First-principles data

TaV3Zn2C2 (#156) was studied in r²SCAN, where its volume per atom equals 12.5 Å^3/atom.